DFT results

compound	space group	system	method	remark	result
Al3Zr	I4/mmm	0.2 at.% excess Al, D023 structure	PBEsol + transition-state theory with r2SCAN vibrations	the same calculation in r2SCAN missed its lab check on diffusion in compounds; a lower path may exist	E_a of the formula-unit net-transport diffusivity (not tracer) at 300 °C, ∥ c 4.94 eV; log10 D_c of whole formula units (D_c in cm²/s, net transport along c, not tracer) at 100 °C -66.3; log10 D_c of whole formula units (D_c in cm²/s, net transport along c, not tracer) at 300 °C -43.0; log10 D_c of whole formula units (D_c in cm²/s, net transport along c, not tracer) at 400 °C -36.6
titanium disilicide	Cmcm, No. 63	0.2 atomic percent excess silicon	RPBE + transition-state theory with r2SCAN vibrations	the same calculation in r2SCAN missed its lab check on diffusion in compounds; leaves out a mechanism that could be faster; a lower path may exist	activation energy for net-transport (non-tracer) diffusion of whole formula units along the b axis at 300 °C 4.21 eV; lg(D_∥b/(cm²/s)) for net, non-tracer transport of complete formula units, T = 100 °C -55.5; lg(D_∥b/(cm²/s)) for net, non-tracer transport of complete formula units, T = 300 °C -35.7; lg(D_∥b/(cm²/s)) for net, non-tracer transport of complete formula units, T = 400 °C -30.2
titanium trialuminide	I4/mmm, No. 139	TiAl3-type (D0_22), 0.2 at.% Al-rich	RPBE + transition-state theory with r2SCAN vibrations	the same calculation in r2SCAN missed its lab check on diffusion in compounds; a lower path may exist	E_a of the formula-unit net-transport diffusivity (not tracer) at 300 °C, ∥ c 4.33 eV; log10 D_c of whole formula units (D_c in cm²/s, net transport along c, not tracer) at 100 °C -58.8; log10 D_c of whole formula units (D_c in cm²/s, net transport along c, not tracer) at 300 °C -38.6; log10 D_c of whole formula units (D_c in cm²/s, net transport along c, not tracer) at 400 °C -32.9
trimolybdenum silicide	Pm-3n, No. 223	0.2 atomic percent excess molybdenum	PBEsol + transition-state theory with r2SCAN vibrations	the same calculation in r2SCAN missed its lab check on diffusion in compounds; a lower path may exist	Arrhenius activation energy of the mass-transport diffusion coefficient of complete formula units (not a tracer coefficient) at 300 °C 5.54 eV; log10[D_f.u. (cm² s⁻¹)] for net mass transport of complete formula units, not tracer diffusion, at 100 °C -77.3; log10[D_f.u. (cm² s⁻¹)] for net mass transport of complete formula units, not tracer diffusion, at 300 °C -51.1; log10[D_f.u. (cm² s⁻¹)] for net mass transport of complete formula units, not tracer diffusion, at 400 °C -43.9
hafnium monosilicide	Pnma, No. 62	0.2 atomic percent excess silicon	PBEsol + transition-state theory with r2SCAN vibrations	the same calculation in r2SCAN missed its lab check on diffusion in compounds; a lower path may exist	E_a of the formula-unit net-transport diffusivity (not tracer) at 300 °C, ∥ c 4.73 eV; log10 D_c of whole formula units (D_c in cm²/s, net transport along c, not tracer) at 100 °C -64.9; log10 D_c of whole formula units (D_c in cm²/s, net transport along c, not tracer) at 300 °C -42.6; log10 D_c of whole formula units (D_c in cm²/s, net transport along c, not tracer) at 400 °C -36.4
yttrium monosilicide	Cmcm, No. 63	stoichiometric composition	RPBE + transition-state theory with r2SCAN vibrations	the same calculation in r2SCAN missed its lab check on diffusion in compounds; a lower path may exist	E_a of the formula-unit net-transport diffusivity (not tracer) at 300 °C, ∥ c 3.96 eV; log10 D_c of whole formula units (D_c in cm²/s, net transport along c, not tracer) at 100 °C -53.7; log10 D_c of whole formula units (D_c in cm²/s, net transport along c, not tracer) at 300 °C -35.1; log10 D_c of whole formula units (D_c in cm²/s, net transport along c, not tracer) at 400 °C -29.9
scandium monosilicide	Cmcm, No. 63	stoichiometric composition	r2SCAN + transition-state theory with r2SCAN vibrations	this method missed its lab check on diffusion in compounds; a lower path may exist	local Arrhenius slope −k_B ∂ln D/∂(1/T) at 300 °C for net-transport, non-tracer D of whole formula units along a 4.82 eV; lg(D_∥a/(cm²/s)) for net, non-tracer transport of complete formula units, T = 100 °C -64.1; lg(D_∥a/(cm²/s)) for net, non-tracer transport of complete formula units, T = 300 °C -41.4; lg(D_∥a/(cm²/s)) for net, non-tracer transport of complete formula units, T = 400 °C -35.1; frequency factor D_0 for net diffusion of complete formula units along [100], not tracer diffusion 10 cm²/s; activation volume ΔV* of the net-transport diffusion coefficient of complete formula units along a (not a tracer coefficient) 0.33 atomic volumes
platinum dialuminide	Fm-3m, No. 225	0.2 atomic percent excess aluminum	RPBE + transition-state theory with r2SCAN vibrations	the same calculation in r2SCAN missed its lab check on diffusion in compounds; a lower path may exist	Arrhenius activation energy of the mass-transport diffusion coefficient of complete formula units (not a tracer coefficient) at 300 °C 2.91 eV; log10[D_f.u. (cm² s⁻¹)] for net mass transport of complete formula units, not tracer diffusion, at 100 °C -43.2; log10[D_f.u. (cm² s⁻¹)] for net mass transport of complete formula units, not tracer diffusion, at 300 °C -29.3; log10[D_f.u. (cm² s⁻¹)] for net mass transport of complete formula units, not tracer diffusion, at 400 °C -25.5